SrW3 (P-3m1) by DFT (r2SCAN) (remark: the magnetic order is undecided) → maximum atomic magnetic moment μ_max 0.11 μ_B, spontaneous magnetization 0.00 T, absolute value of the spin polarization at EF 1 %
Fe5SiB2 (I4/mcm) by DFT-PBEsol → ρ_calc 7.31 g/cm3, energy above the convex hull of competing phases 23 meV atom⁻¹, electronic density of states at the Fermi level N(EF) 0.93 per eV per atom
K2Li2Ti3Te6 (R-3m) by DFT (r2SCAN) (remark: the magnetic order is undecided) → magnetization M 0.31 μB per atom
Ga₅BiP₄ (P3̄m1, #164) by r2SCAN+rVV10 → magnetization M 0.00 μB per atom
potassium ferrite (P2₁2₁2₁, #19) by r2SCAN+U → magnetization M 0.00 μB per atom
Ga₅Ge₂ (R3m, #160) by DFT (r2SCAN) → magnetization M 0.00 μB per atom
FeBi (C2/m, #12) by r2SCAN+rVV10 → ρ_calc 9.46 g/cm3, energy above the convex hull of competing phases 84 meV atom⁻¹, cohesive energy Ec 3.65 eV/atom, electronic density of states at the Fermi level N(EF) 0.51 per eV per atom
V₅Os₃B₁₂ (P6̄m2, #187), (101̄3) surface by DFT (r2SCAN) → surface energy per unit area 3.09 J/m2
Rh2Sb (Fm-3m) by DFT (r2SCAN) → calculated electronic band gap 0.00 eV
Eu₂LuS₃ (P3̄m1, #164) by DFT (r2SCAN) → formation energy per atom -2.34 eV/atom
K₄Fe₃GaO₈ (Cc, #9) by r2SCAN+U → atomic volume 15.2 Å³/atom
Fr₂SrCaBi₂ (Pmc2₁, #26) by r2SCAN+rVV10 → bulk modulus B 21 GPa